PET-OMAD-S (machine-learned potential) run on trigonal Cd3HgSe3Te [No. 156] finished: bulk modulus B_0 = 48 GPa